Simulation summary

As diffusion within the Σ5 symmetric tilt grain boundary with (210) boundary plane and [001] tilt axis in fcc Rh
functional: DFT (PBEsol)
remark: the same calculation in r2SCAN missed its lab check
energy of substitutional As relative to the lowest-energy As configuration there: 0.00 eV
relative energy of the substitutional As–vacancy pair on Rh sites, referenced to the most stable As state there: 1.25 eV
relative energy of the As interstitial or interstitialcy, referenced to the most stable As state there: 0.59 eV